Calculated properties

With transition-state theory on rev-vdW-DF2//r²SCAN+rVV10, we obtain for the reaction O-[C3H9Si]* + RuCpEt(CO)2 → O-Ru(C5H5)(CO)2* + [C3H9Si]Et (RuCpEt(CO)2 = dicarbonyl(cyclopentadienyl)(ethyl)ruthenium) at a full inhibitor layer of (dimethylamino)trimethylsilane (bound by SiMe3(NMe2) + H* → SiC3H9* + C2H7N; 0.7 per nm²) on methylated a-SiO2 slab modeling SiOCH, bearing 2.8 Si-CH3 groups and 1.4 OH groups per nm² (1.45 nm² cell, gas at 10 Pa) (remark: not checked against measurements; a higher saddle may lie on the way; a spectator ligand has slipped on or left its metal; one patch of a glass that a learned potential made; the slab may have a lower form; with estimated vibrations) a log10(r_net / s⁻¹) per site at 150 °C, competing reactions neglected of -38.5, a log10(r_net / s⁻¹) per site at 250 °C, competing reactions neglected of -31.4 and a log10(r_net / s⁻¹) per site at 350 °C, competing reactions neglected of -26.6.
Calculations on the reaction N-H* + HfCl4 → N-HfCl3* + HCl at a full inhibitor layer of butanoic acid (bound by nPrCOOH + NH2* → C4H7O2* + NH3; 4.3 per nm²), less one molecule per cell, on amorphous Si3N4 with 4.3 NH2 and 4.3 NH per nm² (1.16 nm² cell, gas at 10 Pa) with transition-state theory on HSE06-D3(BJ)//r²SCAN+rVV10 (remark: not checked against measurements; its edge-sharing tetrahedra may be unusually reactive; one patch of a glass that a learned potential made; the slab has a lower form; with estimated vibrations) yield a log10(r_net / s⁻¹) per site at 150 °C, competing reactions neglected of -7.2, a log10(r_net / s⁻¹) per site at 250 °C, competing reactions neglected of -3.3 and a log10(r_net / s⁻¹) per site at 350 °C, competing reactions neglected of -1.3.